Computed values

Q: What does PBEsol give for Ni5Ag (P4/mmm, No. 123) (keeping the Ni5Cu lattice)?
A: The lowest zone-center optical phonon frequency (negative if imaginary) is 102.9 cm^-1.

Task: estimate the mBEEF result for SrRhAl4Si2 (P4/mmm, No. 123).
Answer: mean density of states in a window of roughly ±0.2 eV centred on E_F 0.193 states/eV per atom

Q: What does RPA@r2SCAN give for Ta2RuNi (P4/mmm, No. 123)?
A: The heat of formation is -0.2 eV per atom.

Task: estimate the HSE06 result for NaLiO (Cmmm, No. 65) (remark: doubtful: the cell and its end members may not have kept one structure).
Answer: mixing enthalpy with respect to P42/mnm Li2O and P42/mnm Na2O 37.20 meV atom⁻¹

Q: What does optPBE-vdW give for davemaoite (CaSiO3) (Pm-3m, No. 221) (+1.5% biaxial strain parallel to (110))?
A: The lowest zone-center optical phonon frequency (negative if imaginary) is 192.4 cm^-1.

Task: estimate the r2SCAN result for Th3P4-type Zr3N4 (-1% biaxial strain parallel to (001)).
Answer: lowest zone-center optical phonon frequency (negative if imaginary) 132.6 cm^-1

Q: What does r2SCAN give for BaIrSnO6 (P312, No. 149) (keeping the BaIrGeO6 lattice) (remark: without LO-TO splitting)?
A: The maximum zone-center phonon frequency (no LO-TO splitting) is 742 cm^-1.

Q: What does PBEsol give for RbClF2 (C2/m)?
A: The incompressibility is 12 GPa.